First-principles data

We ran optB88-vdW//rev-vdW-DF2 on HCO adsorbed on the Rh(211) surface with 1.7 preadsorbed Cp ligands per nm² (periodic surface cell of 1.78 square nanometres) (remark: the same calculation in rev-vdW-DF2 missed its lab check on clean surfaces; the search may have missed a lower arrangement of the layer) and found that its formation energy w.r.t. CH₄(g) + H₂O(g) + H₂(g) is 0.92 eV.
We ran optB88-vdW//rev-vdW-DF2 on Ir(CH2CHCHCH2)Cp adsorbed on Ir(111) precovered with 1.9 (Cp) per nm² (periodic surface cell of 1.61 square nanometres) (remark: the same calculation in rev-vdW-DF2 missed its lab check on clean surfaces; the layer has a lower arrangement that the search missed) and found that its formation energy (against Ir(CH2CHCHCH2)Cp(g)) is -1.11 eV.
We ran RPBE//rev-vdW-DF2 on CH₃CHOH adsorbed on F-precovered Ru(0001) with 11.8 F atoms per nm² (periodic surface cell of 1.02 square nanometres) (remark: the same calculation in rev-vdW-DF2 missed its lab check on clean surfaces; includes a transfer of charge that depends on the cell, and is probably overstated) and found that its formation energy w.r.t. CH₄(g) + H₂O(g) + H₂(g) is 1.32 eV.
We ran r2SCAN+rVV10//rev-vdW-DF2 on CF₃CCHC(CF₂)O adsorbate on Al/Cu-terminated θ-phase CuAl₂(101) (remark: the same calculation in rev-vdW-DF2 missed its lab check) and found that its ΔE_form (ref. H₂O(g), CH₄(g), HF(g), H₂(g)) is 8.66 eV.
We ran RPBE//rev-vdW-DF2 on H on NiSi₂(111), Si-terminated and precovered with 5.2 H adatoms/nm² (periodic surface cell of 1.15 square nanometres) (remark: the same calculation in rev-vdW-DF2 missed its lab check on clean surfaces) and found that its reaction energy of formation from gaseous H₂ is -0.15 eV and its ΔΔE_ads vs. clean surface (positive = weaker binding) is 0.07 eV.
We ran HISS on the Hf_Si defect near the polar-face SiO₂/4H-SiC interface (2.5 Å into the amorphous SiO2 from interface 2, the C face, (000-1), of 4H-SiC against SiO2, at a site bonded to 1 C + 3 O, Fermi level at the VBM of 4H-SiC, against hcp Hf and Si) (remark: one site in one model; includes a wider rearrangement of the stack; its rebonding leaves an atom further out short of a bond; a hybrid's energy for a metal is a doubtful reference; not checked against measurements) and found that its defect formation energy in charge state +2 is -1.91 eV, its defect formation energy in charge state +1 is -1.88 eV, its defect formation energy in charge state 0 is 0.21 eV, its defect formation energy in charge state -1 is 1.72 eV and its defect formation energy in charge state -2 is 4.78 eV.
When Hf_Si near the HfO₂/Si(001) interface (0.4 Å into the amorphous HfO2 from interface 2, the lower (001) face of Si against HfO2, at a site bonded to 2 O + 2 Si, Fermi level at the VBM of Si, against hcp Hf and Si) is calculated with DFT-r2SCAN (remark: one site in one model; includes a wider rearrangement of the stack; not converged with the cell's size; not checked against measurements), the defect formation energy in charge state +2 is -0.60 eV.
When SiH₂I on Si-terminated C54 TiSi₂(111) with 5.9 preadsorbed I atoms per nm² (periodic surface cell of 1.36 square nanometres) is calculated with optB88-vdW//rev-vdW-DF2 (remark: the same calculation in rev-vdW-DF2 missed its lab check on clean surfaces; the layer has a lower arrangement that the search missed), the formation energy w.r.t. SiH₄(g) + HI(g) + H₂(g) is -0.87 eV and the ΔΔE_ads vs. clean surface (positive = weaker binding) is 0.59 eV.
We ran DFT-HSE06 on interstitial H near the amorphous SiO₂/β-Ga₂O₃(2̄01) interface (5.2 Å into the β-Ga2O3 from interface 1, bonded to 1 O at charge +1, bonded to 1 Ga at charge -1, Fermi level at the VBM of β-Ga2O3, against H2 molecules) (remark: one site in one model; its depth differs with its charge; not checked against measurements) and found that its defect formation energy in charge state +1 is -3.20 eV.
We ran DFT-r2SCAN on interstitial O near the interface of Al2O3 on Ga-terminated GaAs(001) (6.2 Å into the amorphous Al2O3 from interface 1, the upper cation-terminated (001) face of GaAs against Al2O3, bonded to 1 Al + 1 O at charge 0, bonded to 3 Al at charge -2, Fermi level at the VBM of GaAs, against O2 molecules) (remark: one site in one model; the defect moves or rebonds away from this site; not converged with the cell's size; its depth differs with its charge; not checked against measurements) and found that its defect formation energy in charge state -2 is -0.82 eV.
When Zn_Si defect near the interface between amorphous SiO₂ and the amorphous InGaZnO₄ beneath it (1.0 Å into the amorphous SiO2 from interface 1, at a site bonded to 4 O, Fermi level at the VBM of amorphous InGaZnO4, against hcp Zn and Si) is calculated with HISS (remark: one site in one model; not converged with the cell's size; a hybrid's energy for a metal is a doubtful reference; not checked against measurements), the defect formation energy in charge state 0 is 9.80 eV and the defect formation energy in charge state -2 is 12.53 eV.